{"formula": "bare (0001)-oriented ruthenium surface", "case": "surface Ru atom (bonded to 9 Ru, and to C of the adsorbate; level with the adsorbate-free surface's top heavy atom) beside intact adsorbed CF3COOH, θ = 0.99 nm⁻²", "xc": "r2SCAN ΔSCF on r2SCAN+rVV10 geometries", "remark": "its lab check passed, but had no case like this", "BE(Ru 3d5/2) relative to the Fermi edge with single-line experimental calibration [eV]": 279.65, "ΔE_B(Ru 3d5/2) relative to the substrate line [eV]": -0.35, "initial-state component of the Ru 3d5/2 binding energy shift with respect to the substrate line [eV]": -0.36, "relaxation contribution to the Ru 3d5/2 chemical shift with respect to the substrate peak [eV]": 0.01}
{"formula": "clean RuAl(110)", "case": "surface Ru atom (bonded to 6 Al and 4 Ru, and to I of the adsorbate; level with the adsorbate-free surface's top heavy atom; one of 4 alike) beside intact adsorbed TiI4, θ = 1.00 nm⁻²", "xc": "r2SCAN ΔSCF on r2SCAN+rVV10 geometries", "remark": "its lab check passed, but had no case like this; partly dissociated, with a bond stretched by over 18%; its calibration, in a metal, may not carry over; at best metastable, as a reacted form is lower", "BE(Ru 3d5/2) relative to the Fermi edge with single-line experimental calibration [eV]": 278.69}
{"formula": "bare RuO2(110)", "case": "surface Ru atom (bonded to 6 O; 1.1 Å below the surface's top heavy atom; one of 6 alike)", "xc": "PBEsol ΔSCF on r2SCAN+rVV10 geometries", "remark": "its calibration, in a metal, may not carry over", "BE(Ru 3d5/2) relative to the Fermi edge with single-line experimental calibration [eV]": 281.00}